NaCaCrF6 in P-31c, #163 was studied in DFT-PBEsol, where its formation enthalpy equals -3.11 eV per atom. Within DFT-r2SCAN, LaPrN2 in P3m1 is found to have a volume per atom of 21.3 Å3/atom. Within DFT-HSE06, RbLu2NbO6 in C2/m, #12 is found to have a volume per atom of 14.0 Å3/atom. AgHg2O2F in C2/m, #12 was studied in r²SCAN+rVV10, where its formation enthalpy equals -0.59 eV per atom. ScNbI7 in C2/m, #12 was studied in r²SCAN+rVV10, where its calculated bandgap energy equals 0.59 eV. NaLi3F4 in R-3m was studied in DFT-r2SCAN, where its shear elastic modulus equals 45.7 GPa and its Young modulus equals 112 GPa. NiTi3S6 in R-3 was studied in DFT-r2SCAN, where its largest atomic magnetic moment equals 0.94 μ_B, its magnetization equals 0.02 T, its absolute DOS spin polarization at EF equals 57 % and its energy change from FM to the most stable non-FM ordering equals 14 meV per magnetic atom. Within DFT-r2SCAN, B2O3 in Pbcn, #60 is found to have a formation enthalpy of -2.52 eV per atom. In experiments on B2O3 (α (hexagonal), P3121), the formation enthalpy is -1272.8 kJ/mol (single crystal). Within DFT-r2SCAN, Li2FeC in P6/mmm, #191 (NSP calculation) is found to have a density ρ of 3.12 g/cm³, a cohesive energy per atom of 3.34 eV per atom and a density of states at the Fermi level of 1.17 per eV per atom. BaHg2Sn2 in C2/m, #12 was studied in DFT-r2SCAN, where its volume per atom equals 30.0 Å3/atom. ScZrNb in I4mm, #107 was studied in DFT-PBEsol, where its volume per atom equals 20.6 Å3/atom. A7 P in R-3m was studied in r²SCAN+rVV10, where its density ρ equals 3.26 g/cm³, its cohesive energy per atom equals 3.49 eV per atom and its density of states at the Fermi level equals 0.126 per eV per atom. Experiment gives P (phase not stated) a cohesive energy of 3.43 eV per atom (0 K). Experiment gives P (white (cubic), I-43m) a density of 1.82 g/cm³. Sc3Ni2CuAl3 in P-6, #174 was studied in DFT-r2SCAN, where its calculated bandgap energy equals 0.00 eV. beta-Na2S2 was studied in DFT-HSE06, where its net magnetic moment μ equals 0.00 Bohr magnetons per atom. Within DFT-PBE, Tl2PtI6 in P21/c, #14 is found to have a net magnetic moment μ of 0.00 Bohr magnetons per atom. Within DFT-HSE06, YAuTe2 in Pnnm, #58 is found to have a calculated bandgap energy of 1.53 eV. Within DFT-PBE, TiMoBC in Cmcm, #63 is found to have a density ρ of 6.62 g/cm³, an E_compound − E_competing phases of -30 meV per atom, a cohesive energy per atom of 7.13 eV per atom and a density of states at the Fermi level of 0.32 per eV per atom. Within DFT-PBE, LiNiCrF6 in P42nm, #102 is found to have a volume per atom of 11.1 Å3/atom. Within DFT-r2SCAN, Ca5Pb3 in P63/mcm is found to have a formation enthalpy of -0.68 eV per atom. Ba2AlPaO6 in Fm-3m, #225 was studied in DFT-HSE06, where its calculated bandgap energy equals 5.13 eV. Sc(SO4)Br in P4/nmm, #129 was studied in r²SCAN+rVV10, where its formation enthalpy equals -2.20 eV per atom. Within DFT-PBE, CeScS2 in P-3m1, #164 is found to have a volume per atom of 20.9 Å3/atom. Within DFT-PBE, ScCo3BeB in P6/mmm, #191 is found to have a net magnetic moment μ of 0.08 Bohr magnetons per atom. Within r²SCAN+U, Ra2CoNbO6 in I4/mmm is found to have a volume per atom of 14.0 Å3/atom.